Crystal; Space group; Case; Functional; Remark; Energy of CH4's fragments side by side in r2SCAN [eV]
Sc12Co6In; #204; (110) surface plane; DFT (r2SCAN); on (110), next to Co and Sc; -1.03
AgCd2GaS4; #31; (110) surface plane; DFT (r2SCAN); on (110), C next to Cd, H to S; 1.52
MgPt4Ag; Cmmm; (131) surface; DFT (r2SCAN); on (131), nearest to Pt; 0.42
AgMo6S8; #148; (11-20) surface plane; DFT (r2SCAN); on (11−20), C next to Mo, H to S; 1.18
Ga8SbAs7; #216; (110) surface plane; DFT (r2SCAN); on the GaAs side of (110), C next to Ga, H to As; 0.67
Mg2CuZn; #225; (110) surface plane; DFT (r2SCAN); on (110), C next to Mg, H to Cu; 0.39
TaPd; #129; (001) surface plane; DFT (r2SCAN); on (001), C next to Pd, H to Pd and Ta; 0.61
chalcopyrite LiInTe2; -; (110) surface plane; DFT (r2SCAN); on (110), nearest to In and Te; 1.00
BaIr2Si2; P21/c; (011) surface; DFT (r2SCAN); on (011), C next to Ba and Ir, H to Ir; -0.22
HfCuGe; #62; (210) surface plane; DFT (r2SCAN); on (210), C next to Hf, H to Cu and Hf; -0.35
YCuSn; P63mc; (10-12) surface; DFT (r2SCAN); on the Cu side of (10−12), next to Cu and Y; -1.05
Cu2CdSiSe4; #121; (001) surface plane; DFT (r2SCAN); on (001), C next to Cu, H to Cu and Se; 2.02
Ba8Nb7O24; P3m1; (0001) surface; DFT (r2SCAN); on the Ba side of (0001), C next to Nb, H to O; 2.30
rock-salt ZrC; -; (100) surface plane; DFT (r2SCAN); on (100), C next to Zr, H to C; 0.81
MnAl3; #63; (001) surface plane; DFT (r2SCAN); on (001), C next to Al, H to Mn; 0.07
Mn3Pd7; #12; (510) surface plane; DFT (r2SCAN); on (510), next to Pd; 0.09
GdZn; Pm-3m; (110) surface; DFT (r2SCAN); on (110), next to Gd and Zn; -0.37
Y5Mg24; #217; (110) surface plane; DFT (r2SCAN); on (110), next to Mg and Y; -0.63
orthorhombic perovskite SrNbO3; -; (010) surface plane; DFT (r2SCAN); on the SrO side of (010), C next to Sr, H to O; 0.67
Zr2CoCuSn2; #122; (100) surface plane; DFT (r2SCAN); on (100), C next to Co, H to Co and Zr; -0.40
Sc5Ge3; #193; (0001) surface plane; DFT (r2SCAN); on (0001), nearest to Sc; -0.65
BaAgInSn2; I4mm; (112) surface; DFT (r2SCAN); on the In side of (112), C next to In, H to Ba, In and Sn; 1.09
SrCd4Sn2; #136; (211) surface plane; DFT (r2SCAN); on (211), C next to Cd and Sr, H to Sn and Sr; 0.94
Cu2CdSnTe3S; #8; (010) surface plane; DFT (r2SCAN); on (010), C next to Cd and Cu, H to Cu and Te; 1.41
B1 HfC; -; (100) surface plane; DFT (r2SCAN); on (100), C next to Hf, H to C; 0.77
In5As3Se3; #25; (110) surface plane; DFT (r2SCAN); on (110), C next to In, H to Se; 0.54
Nb3Ga2; P4/mbm; (211) surface; DFT (r2SCAN); on (211), C next to Ga and Nb, H to Nb; -0.40
SrZnIn3; #107; (112) surface plane; DFT (r2SCAN); on the Zn side of (112), C next to Sr and Zn, H to In, Sr and Zn; 0.61
HfMn2Ga5; I4/mmm; (114) surface; DFT (r2SCAN); on (114), C next to Mn, H to Ga and Mn; 0.51